Simulation summary

Fe2Co3PdNi2 [Pmm2]; TPSS; computed band gap 0.00 eV